DFT results

| Compound | Symmetry | System | experimental value | Method | Remark | Result |
|---|---|---|---|---|---|---|
| t-HfO2 (112) slab in vacuum (P42/nmc, 8 cation layers) | - | indexed using lattice constants 3.6 × 3.6 × 5.2 Å, double-sided O adsorption as peroxo species, +3 O per face per lateral cell of 36 Å² | - | one-shot HSE06 on r2SCAN+rVV10 orbitals and geometries | not checked against measurements | bulk energy difference ΔE, parent phase minus monoclinic (P21/c) phase 155.5 meV per cation |
| gaseous MoF5(NHMe) | - | name: pentafluoro(methylamido)molybdenum | - | ωB97X-D3(BJ) | - | zero-point vibrational energy (ZPVE) 1.834 eV |
| rutile TiO2 | P42/mnm | Zn on Ti's site | - | r2SCAN meta-GGA | - | no. of unpaired electrons for defect charge +1 1; no. of unpaired electrons for defect charge 0 0.0; no. of unpaired electrons for defect charge -2 0.0 |
| InGaZnO4 in the amorphous phase | - | Ga atom (bonded to 4 O; 3.22 Å from the defect) at interstitial H (charge +1; as a hydroxyl; nearest metals Zn at 2.5 Å, Zn at 2.5 Å, In at 2.6 Å, In at 2.8 Å and In at 3.1 Å) | - | LAK on r2SCAN geometries | such values missed their lab check; a learned potential made the glass; includes a lasting rearrangement of the glass | ⁷¹Ga QCC (C_Q) 13.3 MHz |
| amorphous Al2O3 film surface with an areal OH density of 7.2/nm² | - | reaction O-[C3H9Si]* + MoO2Cl2 → O-MoO2Cl* + [C3H9Si]Cl at a full inhibitor layer of (diethylamino)trimethylsilane (bound by SiMe3(NEt2) + H* → SiC3H9* + C4H11N; 2.7 per nm²), less one molecule per cell,, 1.11 nm² periodic slab model | - | ωB97M-V//r2SCAN+rVV10 | not checked against measurements; one patch of a glass that a learned potential made; the slab has a lower form | energy of the transition state with respect to the separated reactants 0.17 eV; activation barrier relative to the adsorbed state 1.42 eV; adsorbed-product state energy with respect to the isolated reactants -0.79 eV; overall reaction energy, separated reactants to separated products -0.26 eV |
| amorphous oxide of In and Ga in the atomic ratio 1:1 | - | In atom (with a share of the trapped electrons; neighbours O at 2.12, 2.16, 2.20 and 2.24 Å; nearest metal In at 2.87 Å; 2.98 Å from the defect) at interstitial H (charge -1; as a hydroxyl; nearest metals In at 2.7 Å, In at 2.7 Å, Ga at 2.9 Å, In at 3.0 Å and In at 3.0 Å) | - | LAK on r2SCAN geometries | such values missed their lab check, which had only other elements; a learned potential made the glass; metals trap two of the electrons, and in HSE06 such forms are almost never as stable as charge +1 | ¹¹⁵In NMR quadrupolar coupling parameter C_Q 166 MHz; quadrupole asymmetry parameter η 0.30 |
| SiMe3(NHSiMe3) adsorbed on α-cristobalite SiO2(101) with 4.9 single silanols per nm² | - | coverage 0.61 per nm², intact | - | HSE06-D3//r2SCAN+rVV10 | the same calculation in r2SCAN+rVV10 missed its lab check | adsorption energy, negative when adsorption is favourable -0.99 eV |
| reaction cyclo[C(CC)CCCHCHCH]* → cyclo[C(C)CCCHCHCH]* + C* on Ru(10-15) | - | - | - | non-spin-polarized r2SCAN+rVV10//rev-vdW-DF2 | the same calculation in rev-vdW-DF2 missed its lab check; these minima needn't be the lowest | forward energy barrier measured from the nearest reactant-side minimum along the reaction path 1.511 eV; reverse activation barrier from the local minimum immediately after the transition state 0.705 eV |
| amorphous Si2N2O with 1.7 NH2, 3.4 OH and 3.4 NH per nm² | - | recoil ejection of NH2 from the surface, T = 0 K, supercell area 1.18 nm², outward normal recoil of the whole NH2 species, with its N atom 0.66 Å deeper than the topmost atom and 1 N–Si bond to the surface | - | r2SCAN+rVV10 on r2SCAN geometries | not checked against measurements; a learned potential made the glass | ΔE for removal of neutral NH2 to infinity (all atoms frozen) 5.06 eV |
| single Ne atom on a freestanding 1H-WS2 monolayer with one S vacancy in the top surface | - | at the saddle point for passage through the sheet | - | r2SCAN+rVV10 | - | harmonic wavenumber ν̃ of the highest-frequency guest mode (rigid membrane) 498 cm⁻¹; harmonic frequency of the adsorbate's 2nd highest mode (frozen substrate) 473 cm⁻¹; real wavenumber along the path with the sheet held still 161 cm-1 |
| the reaction Mo(CH2CHCH2)* + O* → Mo* + CH2CH(CH2)O* on Mo(321) | - | - | - | harmonic transition-state theory on RPBE//rev-vdW-DF2 | the saddle is only one stage's, and another may be higher; DFT didn't follow the whole path | log₁₀(k1/s⁻¹), forward step, per site with θ = 1 for each adsorbed reactant, T = 200 °C -16.7; log₁₀(k1/s⁻¹), forward step, per site with θ = 1 for each adsorbed reactant, T = 300 °C -11.5; log₁₀(k1/s⁻¹), forward step, per site with θ = 1 for each adsorbed reactant, T = 400 °C -7.8; log10 of the reverse rate constant in s⁻¹ at 300 °C, per site at unit coverages 3.6 |
| In-Ga-Zn oxide (amorphous, 2:2:1 metal atomic ratio) | - | O atom (bonded to 2 Ga and 1 Zn at 1.82 to 1.95 Å), defect-free, melt-quenched sample 5 | - | LAK on r2SCAN geometries | such values missed their lab check; a learned potential made the glass | ¹⁷O quadrupole coupling constant (C_Q) 5.24 MHz |
| the gas-phase dissociation SiH3(nBu)⁺ → SiH2(nBu) + H⁺ | - | - | - | ωB97M-V//ωB97X-D3(BJ) | not checked against measurements | 0 K dissociation energy 7.92 eV |
| Ni adatom on Al/Ni-terminated D513 Ni2Al3(11-20) | - | bulk-truncated surface | - | DFT (PBEsol) | the same calculation in r2SCAN missed its lab check on pure metals' adatoms; this ideal face wouldn't be stable in equilibrium | energy barrier to migration parallel to [001] 2.48 eV; diffusion activation energy Q = E_f + Em along [001], stoichiometric crystal at 300 °C 2.80 eV; energy barrier for migration parallel to [001] from the lowest metastable minimum on the path 0.12 eV; migration barrier perpendicular to [001] 2.68 eV; activation energy Q for diffusion transverse to [001], formation plus migration, at exact stoichiometry and 300 °C 3.00 eV |
| an isolated pair of neutral Re and Hg atoms | - | lowest electronic state found, the interaction energy over the bare nuclei's repulsion | - | scalar-relativistic r2SCAN | not checked against measurements | screening function at r = 0.45 Å 0.0411; screening function at r = 0.5 Å 0.0318; screening function at r = 0.6 Å 0.0196; screening function at r = 0.7 Å 0.0127; screening function at r = 0.8 Å 0.00839; screening function at r = 0.9 Å 0.00565 |
| cobalt interstitial in amorphous GeSe2 | - | EF − E_VBM = Eg/2 | - | DD-PBE0 on r2SCAN geometries | not checked against measurements; a learned potential made the glass; the guest binds to a flaw of the glass in some cells | equilibrium charge state 0.00 e |
| epsilon1-Cu3Ge | - | cell chosen so that a < b | - | PBEsol + Boltzmann transport | the same calculation in r2SCAN missed its lab check | electron-phonon resistivity at 295 K along [100] 6.04 μΩ-cm; ρph along the b axis at 295 K 7.30 μΩ-cm; ρc(295 K), phonon-limited 9.27 μΩ-cm; phonon-limited electrical resistivity at 295 K, averaged over directions 7.31 μΩ-cm |
| Si(111):H (1 H per topmost Si) | - | ordered monolayer of the alkene C12H7F17 (Si-H* + R-CH=CH2 → Si-CH2CH2R*, R = 1H,1H,2H,2H-perfluorodecyl), Γ = 3.13 molecules nm⁻², 2/cell | - | optB88-vdW on rev-vdW-DF2 geometries | not checked against measurements | average reaction energy per adsorbate (uncoated surface and gas as reference, negative = favourable) -2.53 eV |
| pair of neutral Al and Ar atoms in vacuum | - | lowest electronic state found, classical scattering, repulsive part of the potential, Al projectile on a stationary Ar target, lab-frame energy | - | scalar-relativistic r2SCAN | not checked against measurements | Sn at 168 eV 265 eV Å²; Sn at 503 eV 404 eV Å²; Sn at 1675 eV 594 eV Å²; Sn at 5026 eV 738 eV Å² |
| In(NMe2)3 adsorbed on fluorinated bixbyite In2O3(111), with 10.1 F per nm² | - | undissociated, 0.56 molecules/nm² | - | rev-vdW-DF2//r2SCAN+rVV10 | not checked against measurements; the gap nearly closes, so it's sensitive to the cell and method; one of several forms of this termination; counts from the monomer, though the vapour can be largely dimers; a bond of the surface opens | adsorption energy, negative when adsorption is favourable -3.31 eV |
| Ru/Rh interphase boundary with (0001)_hcp and (111)_fcc contact planes | - | listed from the bottom up, strained by up to 0.3%, each crystal's close-packed rows turned from the last one's by 22° | - | PBEsol + Landauer transport | the same calculation in r2SCAN missed its lab check; an idealized interface | specific resistance (resistance × area) 0.546 fΩ m²; mean electron reflection probability for incidence from the lower Ru 44.4 %; mean electron reflection probability for incidence from the upper Rh 57.4 %; area-normalized Landauer conductance 0.9319 ×10¹⁵ S/m² |
| orthorhombic TiSi2 | Fddd, orthorhombic | (1 1 0) facet, outer planes as cut: Ti2/Si2/Si2/Ti2 at depths of 0.0/0.7/1.4/2.1 Å, axes: 4.8 × 8.3 × 8.5 Å | TiSi2 (Fddd): work function 3.95 eV | optB88-vdW//rev-vdW-DF2 | not checked against measurements | work function φ 3.63 eV |
| clean Cu(111) | - | C atom (bonded to 3 F and C) of intact adsorbed CF3COOH, adsorbate coverage of 1.14 per nm² | - | r2SCAN+rVV10 | - | shortest C–F bond length 1.33 Å; largest bonded C–F distance 1.34 Å; C-C bond distance 1.54 Å; perpendicular height above the outermost heavy atom of the adsorbate-free substrate 4.6 Å |
| substitutional Ru on the W site in amorphous Ru46W28N26 | - | averaged over sites | - | r2SCAN meta-GGA | not checked against measurements; a learned potential made the glass; only 2 sites gave a value | E_sub (vs. bulk Ru and bulk W) 0.86 eV |